Simulation summary

formula & symmetry & system & method & remark & substitutional energy [eV] \\
\hline
tetragonal Ga4ZnAu3La2 & P-4m2 & In on the Ga site (site 1 of 3), on 1 of 16 sublattice sites & AM05 & doubtful: it includes the strain energy of another functional's geometry & 0.38 \\
Ti9In3O2 & P-3m1 & Zr substituting for Ti (13-fold site), 1 in 18 & PET-OMat-S (machine-learned potential) & - & 0.16 \\
AlB2-type ZrB2 & - & Au on the Zr site, on 1 of 8 sublattice sites & DFT-PBEsol & - & 6.40 \\
HfWSi & Pnma & Ga substituting for Si, 1 in 8 & PET-OMAD-S (machine-learned potential) & - & 1.04 \\
rhombohedral Sc2TeSe & R3m & S on the Te site, on 1 of 7 sublattice sites & DFT (r2SCAN) & - & -0.95 \\
hexagonal Bi2Si3O9 & P6_3/m & Se on the O site (next to 2 Si), on 1 of 18 sublattice sites & DFT (r2SCAN) & - & 5.07 \\
cubic CuAu3 & Pm-3m & Pb on the Au site, on 1 of 24 sublattice sites & r2SCAN+SOC & doubtful: it includes the strain energy of another functional's geometry & 0.94 \\
rhombohedral RbBrCl2 & R-3m & Te on the Br site, on 1 of 12 sublattice sites & SevenNet-0 (machine-learned potential) & - & 0.40 \\
tetragonal Ga5Pd & I4/mcm & Au on the Pd site, on 1 of 4 sublattice sites & AM05 & - & 1.23 \\
trigonal Sc2C & P-3m1 & Ir on the Sc site, on 1 of 18 sublattice sites & DFT (LDA) & doubtful: it includes the strain energy of another functional's geometry & 0.37 \\
Ba3Mg2Cu2Sb4 & P-3m1 & Sn substituting for Sb (4-fold site), 1 in 16 & MACE-MPA-0 (machine-learned potential) & - & 1.28 \\
thortveitite-type Ca2As2O7 & C2/m & S substituting for O (site 1 of 3), 1 in 21 & DFT-PBEsol & doubtful: the cell's symmetry or starting geometry may have kept it from a lower structure & 3.31 \\